crystal	symmetry	system	theory	result
AlLaTe2	Pm	absolute temperature 300 K	r2SCAN+rVV10	lattice thermal conductivity within one 100 nm grain (a) 3.7 W/(m K); lattice thermal conductivity within one 100 nm grain (b) 3.9 W/(m K); lattice thermal conductivity within one 100 nm grain (c) 3.1 W/(m K)
CaB2C6	Fmm2	-	r²SCAN	nearest neighbours (C–C) 1.45 Å; nearest neighbours (B–C) 1.51 Å; nearest neighbours (Ca–C) 2.65 Å